compound & symmetry & case & method & remark & result \\
\hline
diamond cubic Si & Fd-3m & interstitial Be, charge +1, spin 1/2, about D3d symmetry, nucleus: Si with 1 Be at 2.30 Å and 4 Si at 2.35 to 2.43 Å, 2.3 Å from the atom with the most spin, mean of 6 alike & DFT-HSE06 & the isotropic part lacks core polarization & principal ²⁹Si hyperfine value (smallest in size) 5.20 MHz; principal ²⁹Si hyperfine value (middle in size) 9.10 MHz; principal ²⁹Si hyperfine value (largest in size) 9.50 MHz \\
a-GaZnO (Ga:Zn = 1:5) & - & O atom (bonded to 3 Zn; 2.77 Å from the defect) at interstitial H (charge -1; as a hydroxyl; nearest metals Zn at 2.5 Å, Zn at 2.5 Å, Zn at 3.3 Å, Zn at 3.4 Å and Zn at 3.6 Å) & DFT-r2SCAN & such values missed their lab check; a learned potential made the glass; it may ionize in a larger cell; metals trap two of the electrons, and in HSE06 such forms are almost never as stable as charge +1 & quadrupole coupling C_Q of ¹⁷O 4.07 MHz; field-gradient asymmetry η 0.62 \\
monoclinic zirconium(IV) oxide & - & C_O–Si_Zr, lowest-energy structure taken separately for each charge & DFT-r2SCAN & not checked against measurements & relaxation volume (charge +3, Fermi level at the valence band top) -0.4 Å³; relaxation volume (charge +3, Fermi level at the conduction band bottom) -0.1 Å³ \\
α-aluminum(III) oxide & - & C_O–Zn_Al, charge -1, spin 1, about C1 symmetry, nucleus: Al with 5 O at 1.86 to 1.99 Å and 1 C at 1.94 Å, 1.94 Å from the atom with the most spin & DFT-HSE06 & the isotropic part lacks core polarization & principal ²⁷Al hyperfine value (smallest in size) 23.5 MHz; principal ²⁷Al hyperfine value (middle in size) 24.7 MHz; principal ²⁷Al hyperfine value (largest in size) 39.7 MHz \\